Formula & Case & Functional & Remark & Result \\
\hline
5-layer stack of WSe2 in AbA BcB CaC AcA BaB stacking & sites lettered from the bottom, anions in capitals & r2SCAN+rVV10 & not checked against measurements & interlayer binding energy per van der Waals gap 22.05 meV/Å²; ΔV (top vacuum − bottom vacuum) -48.9 mV; vertical electric polarisation P_2D (upwards taken as positive) -0.433 pC/m \\
5-layer stack of MoS2 in AbA BaB CbC BcB CbC stacking & sites lettered from the bottom, anions in capitals & LDA & not checked against measurements; the LDA lacks long-range dispersion & interlayer binding energy per van der Waals gap 12.80 meV/Å² \\
bilayer of α-In2Se3 (fourfold side down) sliding from AbBcA BaAcB to AbBcA CbBaC stacking & sites lettered from the bottom, anions in capitals & rev-vdW-DF2 & not checked against measurements; rough, as the gap is nearly or fully closed; a layer's own planes slip at some shifts, so it may keep its form only by symmetry; sensitive to the choice of valence shells & interlayer binding energy (in AbBcA CbBaC stacking) 16.99 meV/Å²; peak interlayer shear stress (out of AbBcA CbBaC stacking) 353 MPa \\
a stack of α-In2Se3-type Ga2Se3 (fourfold side up), α-In2Se3-type Ga2Se3 (fourfold side down) and α-In2Se3-type Ga2Se3 (fourfold side down) (bottom to top) in AcBbA BaAcB AbBcA stacking & sites lettered from the bottom, anions in capitals & r2SCAN+rVV10 & not checked against measurements; rough, as the gap is nearly or fully closed & interlayer binding energy per van der Waals gap 15.90 meV/Å²; ΔV (top vacuum − bottom vacuum) -1148.5 mV; vertical electric polarisation P_2D (upwards taken as positive) -10.169 pC/m \\
stack of two identically oriented BN monolayers gliding from the Ab Bc to the Ab Ca arrangement & at +4% biaxial strain, sites lettered from the bottom, anions in capitals & optB86b-vdW & not checked against measurements; sensitive to the choice of valence shells & interlayer binding energy per unit area 23.25 meV/Å²; potential energy barrier for sliding one layer over the other 5.30 meV per unit cell; lateral sliding barrier divided by the in-plane cell area 0.899 meV/Å²; peak interlayer shear stress τ$_{max}$ 297 MPa \\
a 3-layer stack of WS2 in AbA CaC AcA stacking & sites lettered from the bottom, anions in capitals & r2SCAN+rVV10 & not checked against measurements & interlayer binding energy per van der Waals gap 22.23 meV/Å²; ΔV (top vacuum − bottom vacuum) 54.3 mV; vertical electric polarisation P_2D (upwards taken as positive) 0.481 pC/m \\